| crystal | symmetry | system | functional | calculated energy band gap [eV] |
|---|---|---|---|---|
| NdCd | Pm$\bar{3}$m | biaxial ε$_∥$ = -1%, (110) plane | LAK | 0.0 |
| HgZn$_3$Se$_2$Te$_2$ | P3m1 | biaxial ε$_∥$ = -1.5%, (0001) plane | PBEsol+D3(BJ) | 0.0 |